Formula, Space group, Method, ΔHf [eV atom⁻¹]
C20H18O, P-1, r2SCAN+rVV10, -0.1
hexagonal BaZn3In2O7, "P6_3mc, No. 186", r2SCAN meta-GGA, -1.9
TiPd8Ge2, C2/m, r2SCAN meta-GGA, -0.5
hexagonal VMnSi, "P-62m, No. 189", r2SCAN meta-GGA, -0.4
Hf2CrPt9, P4/mmm, r2SCAN meta-GGA, -0.9
cubic ScNiAuZn, "F-43m, No. 216", r2SCAN meta-GGA, -0.5
TbErW2N6, C2/c, r2SCAN meta-GGA, -1.2
orthorhombic Na2ZnPo2, "Ibam, No. 72", r2SCAN+rVV10, -0.7
monoclinic CaAg2SnF8, "P2/m, No. 10", r2SCAN meta-GGA, -2.5
orthorhombic RbCeCdS3, "Cmcm, No. 63", r2SCAN+rVV10, -1.7
triclinic Ca8Ni2Ag, "P-1, No. 2", r2SCAN meta-GGA, -0.1
tetragonal Cs2ThI5Cl, "I4mm, No. 107", r2SCAN+rVV10, -1.8
rhombohedral Fr2RaP2O6, "R-3m, No. 166", r2SCAN meta-GGA, -2.5
rhombohedral Y4Sc3, "R-3, No. 148", r2SCAN meta-GGA, 0.1
triclinic C20H15OPS2, "P-1, No. 2", r2SCAN+rVV10, 0.0
monoclinic Rb2Cu2PuS4, "C2/m, No. 12", r2SCAN meta-GGA, -1.3